Calculated properties

Compound; Space group; System; Functional; Remark; Result
ZnSiO3 (zinc metasilicate); Ibam; -; r2SCAN; -; "position of the strongest infrared absorption band 933 cm^-1; highest infrared intensity among the vibrational modes 880 km/mol; total IR intensity 3456 km/mol; ω_LO,max 1142 cm^-1"
ZrNiGe; Pnma; -; r2SCAN+SOC; The undoped crystal's own electrons and holes change the coefficient by 10 μV/K or more up to 10²¹ per cm³ at 300 K, up to 10²¹ at 600 K and up to 10²¹ at 900 K, and the second set's often at heavier doping and lower temperature too. Those values, of which some even have their sign reversed, hang on the overlap, and on giving electrons and holes the same relaxation time. HSE06 gives these bands no gap; "intrinsic c-axis thermopower at 300 K -86 uV/K; intrinsic c-axis thermopower at 600 K -116 uV/K; intrinsic c-axis thermopower at 900 K -112 uV/K"
α-cobalt orthosilicate; -; absolute temperature 300 K; r2SCAN+U; -; "lattice contribution to the thermal conductivity along a within one grain of size 100 nm 2.8 W m-1 K-1; phonon thermal conductivity in the b direction inside one 100 nm grain 4.9 W m-1 K-1; κ_L along c in a single 100 nm grain 5.1 W m-1 K-1"
FeInTeO6; P42nm; absolute temperature 600 K; r2SCAN+U; -; "median mean free path of heat-carrying phonons 30 nm; median heat-carrier speed 3.5 km/s; median relaxation time τ of the heat carriers 7.1 ps"
CsSnSe2S; P-1; absolute temperature 300 K; r2SCAN+rVV10; -; "frequency at 50% cumulative lattice thermal conductivity 24 cm^-1; frequency at 90% cumulative lattice thermal conductivity 98 cm^-1"
MnSiO3 (manganese metasilicate); Pbcn; -; r2SCAN+U and HSE06; -; "position of the strongest infrared absorption band 923 cm^-1; highest infrared intensity among the vibrational modes 543 km/mol; total IR intensity 3605 km/mol; ω_LO,max 1110 cm^-1"
SrCl2·2H2O; C2/c; p-type carriers; HSE06+SOC; -; "S (600 K, doping 1e+18 cm⁻³) 730 uV/K; S (600 K, doping 1e+19 cm⁻³) 532 uV/K; S (600 K, doping 1e+20 cm⁻³) 335 uV/K; S (600 K, doping 1e+21 cm⁻³) 146 uV/K"
Cs(NH3)NH2; Pnma; conduction-band electrons; HSE06+SOC; -; "S (300 K, doping 1e+18 cm⁻³) -381 uV/K; S (300 K, doping 1e+19 cm⁻³) -192 uV/K; S (300 K, doping 1e+20 cm⁻³) -58 uV/K"